First-principles data

With DFT (PBEsol), we obtain for GaAlO₃ (space group Cm) a CBM effective mass of 0.31 m₀. Calculations on YAl₃O₆ (space group R3) (+2.4% uniaxial strain along [0001], other dimensions held) with DFT (PBEsol) yield a CBM effective mass of 0.41 m₀. Calculations on ordered Ti₀.₇₅Zr₀.₂₅O₂ (space group Pmm2) with r²SCAN+rVV10 (remark: doubtful) yield a CBM effective mass of 1.49 m₀. With DFT (PBEsol), we obtain for collinsite (Ca₂MgH₄P₂O₁₀) (-1% biaxial strain in the (001) plane) a CBM effective mass of 0.48 m₀. With PBE+D3(BJ), we obtain for Sn₃S₅Se (space group P3m1) (at 0.5 GPa) a CBM effective mass of 0.35 m₀. Calculations on ordered Mg₀.₁₂₅Zn₀.₈₇₅S₀.₇₅Se₀.₂₅ (space group P3m1) (+3% biaxial strain in the (0001) plane) with PBEsol+D3(BJ) yield a CBM effective mass of 0.15 m₀. Calculations on orthorhombic perovskite BaPbO₃ (+1% uniaxial strain along [100]) with GLLB-SC yield a CBM effective mass of 0.40 m₀. Calculations on ordered Ga₀.₅Al₀.₅P₀.₅Sb₀.₅ (space group R3m) with DFT (PBE) (remark: doubtful: the gap is so narrow that the bands may be inverted) yield a CBM effective mass of 0.14 m₀. Calculations on HfSiC₂ (space group P6₃mc) with RPBE yield a CBM effective mass of 0.33 m₀. With r²SCAN+rVV10, we obtain for SiC (space group P-6m2) (-2% uniaxial strain along [1-100]) a CBM effective mass of 0.42 m₀. When unstrained SiC (α, wurtzite, P63mc) is measured, the electron mass is 0.6 m_e. With DFT (PBEsol), we obtain for ordered In₀.₅Ga₀.₃₇₅Al₀.₁₂₅N (space group P-4) a CBM effective mass of 0.08 m₀. Calculations on Hf3N2O3 (space group Cmcm) (+1.5% uniaxial strain along [001]) with r2SCAN meta-GGA yield a CBM effective mass of 0.92 m₀. With PBE+D3, we obtain for a 2D sheet of Sb₂SSeI₂ a CBM effective mass of 0.47 m₀. Calculations on ZnGeN₂ (space group Pna2₁) (on the lattice of ZnSiN2) with DFT (PBE) yield a CBM effective mass of 0.22 m₀. Calculations on ordered GaP₀.₇₅As₀.₂₅ (space group Cm) (+3% uniaxial strain along [010]) with revPBE+D3(BJ) yield a CBM effective mass of 0.10 m₀. With DFT (PBEsol), we obtain for ordered Ge₁.₅Si₁.₅N₄ (space group Cc) (+2% biaxial strain in the (001) plane) a CBM effective mass of 0.36 m₀. With rev-vdW-DF2, we obtain for BiMnS₃ (space group C2/m) (+2.25% biaxial strain in the (010) plane) a CBM effective mass of 0.60 m₀. With PBEsol+D3(BJ), we obtain for ordered InSe₀.₇₅S₀.₂₅ (space group P3m1) a CBM effective mass of 0.07 m₀. With r²SCAN+rVV10, we obtain for ordered GaP₀.₅As₀.₅ (space group P3m1) a CBM effective mass of 0.18 m₀. With DFT (PBEsol), we obtain for ordered Ba₀.₅Sr₀.₅HfO₃ (space group Imm2) a CBM effective mass of 0.58 m₀. With DFT (PBEsol), we obtain for Y2ScInN4 (space group R3m) a CBM effective mass of 0.36 m₀. Calculations on LaLuAl2O6 (space group I-42m) (-1% biaxial strain in the (001) plane) with DFT (PBEsol) yield a CBM effective mass of 0.71 m₀. With DFT-LDA, we obtain for InGa₅P₃As₃ (space group Cm) (-1.5% biaxial strain in the (001) plane) a CBM effective mass of 0.09 m₀. With LAK, we obtain for Y2PbSnO6 (space group R-3) a CBM effective mass of 1.21 m₀. With GLLB-SC, we obtain for rutile SnO₂ (space group P4₂/mnm) (-2% biaxial strain in the (001) plane) a CBM effective mass of 0.23 m₀. In experiments on unstrained SnO2 (P42/mnm), the electron mass is 0.3 m_e (density-of-states). With optB88-vdW, we obtain for SrSnBr4 (space group P4/nmm) (at 3 GPa) a CBM effective mass of 0.47 m₀. Calculations on a 2D sheet of Bi₂InSbTe₆ with PBE+D4 yield a CBM effective mass of 0.32 m₀. With LAK, we obtain for ordered In₀.₂₅Ga₀.₁₂₅Al₀.₆₂₅N (space group P3m1) a CBM effective mass of 0.33 m₀. Calculations on PbSi₄C₇ (space group P-6) with PBE+D3(BJ) (remark: doubtful: the gap is so narrow that the bands may be inverted) yield a CBM effective mass of 0.05 m₀. With GFN1-xTB (tight binding), we obtain for ordered WS₁.₂₅Se₀.₇₅ (space group Pm) (remark: doubtful: it relaxed to a cell whose proportions differ from the given one's by over 8%) a CBM effective mass of 0.73 m₀. With DFT (PBEsol), we obtain for ordered Mg₀.₇₅Cd₀.₂₅O (space group Pm-3m) a CBM effective mass of 0.25 m₀. Calculations on ordered Mg₀.₅Zn₀.₅GeO₂ (space group Cm) with DFT (PBEsol) yield a CBM effective mass of 0.64 m₀.